DFT results

| Formula | System | Method | Remark | Result |
|---|---|---|---|---|
| dried a-SiO$_{2}$ slab with a free OH coverage of 1.4 nm⁻² and strained Si exposed at the surface | N atom (in C2H6N; bonded to 2 C, and to Si of the surface) of reacted Mo(NMe2)4 (split into C6H18MoN3 (on O) and C2H6N (on Si)), adsorption density 0.69 nm⁻² | r²SCAN+rVV10 | one small patch, and a learned potential made the glass; the surface is metastable, as it has a lower form; other products may be lower | bond length N-C 1.45 Å; bond length N-Si (to the surface) 1.68 Å; height above the adsorbate-free surface's top heavy atom 0.0 Å |
| gaseous tris(dimethylamido)gallium (Ga(NMe2)3) | N atom (bonded to 2 C and Ga; one of 3 alike), molecule in isolation | r²SCAN+rVV10 | - | bond length N-C 1.44 Å; bond length N-Ga 1.81 Å |
| clean α-Al$_{2}$O$_{3}$(0001) surface | N atom (bonded to 2 C and Si, and to Al of the surface) of intact adsorbed SiMe3(NMe2), adsorption density 0.73 nm⁻² | r²SCAN+rVV10 | - | bond length N-C 1.49 Å; bond length N-Si 1.83 Å; bond length N-Al (to the surface) 1.99 Å; height above the adsorbate-free surface's top heavy atom 2.3 Å |
| amorphous Ta2O5 with 4.7 OH per nm² | N atom (in C6H18N3Ti; bonded to 2 C and Ti; accepting an H bond from O; one of 3 alike) of the adsorbed product of the step O-H* + Ti(NMe2)4 → O-Ti(NMe2)3* + HNMe2, coverage 0.79 per nm² | r²SCAN+rVV10 | one small patch, and a learned potential made the glass; the surface is metastable, as it has a lower form; the product may have lower forms | bond length N-C 1.46 Å; bond length N-Ti 1.98 Å; hydrogen-bond length from H to its acceptor (accepted from O) 1.82 Å; height above the adsorbate-free surface's top heavy atom 0.2 Å |
| p(2×2) asymmetric-dimer reconstruction of clean Si(100) | N atom (in C9H17HfN2; bonded to 2 C and Hf, and to Si of the surface) of the adsorbed product of the step HfCp(NMe2)3 → Hf(C5H5)(NMe2)2* + NMe2*, adsorption density 0.85 nm⁻² | r²SCAN+rVV10 | the product may have lower forms | bond length N-C 1.48 Å; bond length N-Hf 2.30 Å; bond length N-Si (to the surface) 1.87 Å; height above the adsorbate-free surface's top heavy atom 1.4 Å |
| Si0.5Ge0.5(100)-(2×1), with one H on each dimer atom | N atom (in C9H24HfN3; bonded to 2 C and Hf; one of 3 alike) of the adsorbed product of the step Si-H* + Hf(NEtMe)4 → Si-Hf(NEtMe)3* + HNEtMe, coverage 0.82 per nm² | r²SCAN+rVV10 | one random arrangement of the alloy; the product may have lower forms | bond length N-C 1.45 Å; bond length N-Hf 2.00 Å; height above the adsorbate-free surface's top heavy atom 3.0 Å |
| Cu(111) (clean surface) | N atom (in C2H6N; bonded to 2 C, and to 2 Cu of the surface) of the adsorbed product of the step SiMe3* → SiMe2* + Me* (earlier: SiMe3(NMe2) dissociates at its bond to NMe2), adsorption density 1.14 nm⁻² | r²SCAN+rVV10 | the product may have lower forms | bond length N-C 1.46 Å; shortest bond length N-Cu (to the surface) 2.00 Å; longest bond length N-Cu (to the surface) 2.03 Å; height above the adsorbate-free surface's top heavy atom 1.7 Å |
| Ru(0001) (clean surface) | N atom (in C4H12N2Ti; bonded to 2 C and Ti, and to Ru of the surface) of the adsorbed product of the step Ti(NMe2)3* → Ti(NMe2)2* + NMe2* (earlier: Ti(NMe2)4 dissociates at its bond to NMe2), adsorption density 0.99 nm⁻² | r²SCAN+rVV10 | the product may have lower forms | bond length N-C 1.46 Å; bond length N-Ti 2.04 Å; bond length N-Ru (to the surface) 2.17 Å; height above the adsorbate-free surface's top heavy atom 2.3 Å |
| 4H-SiC | N in an interstitial position (N$_{\mathrm{i}}$), 4H polytype, charge state 0, point group Cs | DFT (r2SCAN) | - | bond length N-C (at the defect) 1.378 Å; net spin moment 1 μB |
| bare a-InGaZnO$_{4}$ surface | N atom (bonded to 2 C and Zr) of intact adsorbed Zr(NMe2)4, adsorption density 0.86 nm⁻² | r²SCAN+rVV10 | one small patch, and a learned potential made the glass; partly dissociated, with a bond stretched by over 18% | bond length N-C 1.45 Å; bond length N-Zr 2.06 Å; height above the adsorbate-free surface's top heavy atom 2.5 Å |
| hydroxylated ($\bar{1}$11) surface of monoclinic HfO$_{2}$ with 2.3 terminal and 2.3 bridging OH groups per nm² | N atom (bonded to 2 C and Si; accepting an H bond from O) of intact adsorbed SiMe2(NMe2)2, adsorption density 0.76 nm⁻² | r²SCAN+rVV10 | - | bond length N-C 1.46 Å; bond length N-Si 1.74 Å; hydrogen-bond length from H to its acceptor (accepted from O) 2.07 Å; height above the adsorbate-free surface's top heavy atom 1.8 Å |
| amorphous Si3N4 with 4.3 NH2 and 4.3 NH per nm² | N atom (bonded to 2 C and Mo; 1.8 Å above the adsorbate-free surface's top heavy atom) of intact adsorbed Mo(NMe2)4, coverage 0.86 per nm² | r²SCAN+rVV10 | one small patch, and a learned potential made the glass; the surface is metastable, as it has a lower form; partly dissociated, with a bond stretched by over 18%; a bond of the surface opens | bond length N-C 1.45 Å; bond length N-Mo 1.95 Å |
| gaseous trimethylamine (NMe3) | N atom (bonded to 3 C), isolated molecule | r²SCAN+rVV10 | - | bond length N-C 1.45 Å |
| Al(111) (clean surface) | N atom (bonded to 2 C and Si, and to Al of the surface) of intact adsorbed SiMe3(NMe2), adsorption density 0.91 nm⁻² | r²SCAN+rVV10 | - | bond length N-C 1.49 Å; bond length N-Si 1.83 Å; bond length N-Al (to the surface) 2.22 Å; height above the adsorbate-free surface's top heavy atom 2.9 Å |
| Rh(111) (clean surface) | N atom (in C2H6NSi; bonded to 2 C and Si) of reacted SiH3(NMe2) (split into C2H6NSi (on Rh) and 3 × H (on Rh)), adsorption density 1.01 nm⁻² | r²SCAN+rVV10 | other products may be lower | bond length N-C 1.45 Å; bond length N-Si 1.69 Å; height above the adsorbate-free surface's top heavy atom 3.4 Å |